DFT results

r2SCAN+rVV10 gives germanium arsenide (C2/m) an exfoliation energy of 19.3 meV Å⁻², an exfoliation energy E<sub>exf</sub> of 67 meV atom⁻¹, a depth of the monolayer valence band maximum below the vacuum level of 5.51 eV and a monolayer electron affinity of 3.68 eV.

r2SCAN+rVV10 gives GeBi<sub>2</sub>Po<sub>4</sub> (R-3m) an exfoliation energy of 24.7 meV Å⁻², an exfoliation energy E<sub>exf</sub> of 60 meV atom⁻¹ and a depth of the monolayer valence band maximum below the vacuum level of 4.82 eV.

r2SCAN+rVV10 gives Y<sub>2</sub>BC (C2/m) an exfoliation energy of 106.1 meV Å⁻², an exfoliation energy E<sub>exf</sub> of 329 meV atom⁻¹, a monolayer density of states at the Fermi level of 0.61 per eV per atom, a monolayer work function of 3.34 eV and a monolayer total magnetic moment of 0.89 μB per formula unit.

r2SCAN+rVV10 predicts that NbNiS<sub>2</sub> (P2<sub>1</sub>/c) has an exfoliation energy of 24.1 meV Å⁻², an exfoliation energy E<sub>exf</sub> of 68 meV atom⁻¹, a monolayer work function of 5.23 eV, a monolayer thickness t (top to bottom atomic plane) of 3.89 Å and a d<sub>interlayer</sub> (bulk) of 6.16 Å.

r2SCAN+U+rVV10 gives nickel silicate hydroxide (P31m) an exfoliation energy of 38.1 meV Å⁻², an exfoliation energy E<sub>exf</sub> of 51 meV atom⁻¹, an interlayer binding energy without relaxation of the isolated layer of 47.1 meV Å⁻², an electrostatic potential step across the monolayer of 3.66 eV and a monolayer total magnetic moment of 6 μB per formula unit.

r2SCAN+rVV10 gives pertechnetyl fluoride (P2<sub>1</sub>/c) an exfoliation energy of 17.9 meV Å⁻², an exfoliation energy E<sub>exf</sub> of 41 meV atom⁻¹, a depth of the monolayer valence band maximum below the vacuum level of 9.07 eV and a monolayer electron affinity of 6.02 eV.

r2SCAN+rVV10 gives TiNbS<sub>4</sub> (P2/m) an exfoliation energy of 20.2 meV Å⁻², an exfoliation energy E<sub>exf</sub> of 67 meV atom⁻¹, an exfoliation energy from a more stable stacking of 22.8 meV Å⁻², a monolayer density of states at the Fermi level of 0.38 per eV per atom and a monolayer work function of 5.60 eV.

r2SCAN+rVV10 predicts that Mg<sub>2</sub>In<sub>2</sub>S<sub>5</sub> (R3m) has an exfoliation energy of 62.9 meV Å⁻², an exfoliation energy E<sub>exf</sub> of 99 meV atom⁻¹, an interlayer binding energy without relaxation of the isolated layer of 84.2 meV Å⁻², a monolayer density of states at the Fermi level of 0.64 per eV per atom and an electrostatic potential step across the monolayer of 3.57 eV.

r2SCAN+rVV10 predicts that Cs2Sn(NH2)6 (P-3) has an exfoliation energy of 20.1 meV Å⁻², an exfoliation energy E<sub>exf</sub> of 39 meV atom⁻¹, a depth of the monolayer valence band maximum below the vacuum level of 4.07 eV and a monolayer electron affinity of 0.93 eV.

r2SCAN+rVV10 gives PtGeSe<sub>4</sub> (C2/m) an exfoliation energy of 22.0 meV Å⁻², an exfoliation energy E<sub>exf</sub> of 84 meV atom⁻¹ and a depth of the monolayer valence band maximum below the vacuum level of 5.69 eV.

r2SCAN+rVV10 gives PbC<sub>10</sub>N<sub>2</sub>H<sub>8</sub>Br<sub>2</sub> (C2/m) an exfoliation energy of 17.5 meV Å⁻², an exfoliation energy E<sub>exf</sub> of 39 meV atom⁻¹ and a depth of the monolayer valence band maximum below the vacuum level of 5.34 eV.

r2SCAN+rVV10 gives YGaI (P-3m1) an exfoliation energy of 14.9 meV Å⁻², an exfoliation energy E<sub>exf</sub> of 37 meV atom⁻¹, a monolayer density of states at the Fermi level of 0.22 per eV per atom, a single-layer band overlap of 0.09 eV and a monolayer work function of 4.17 eV.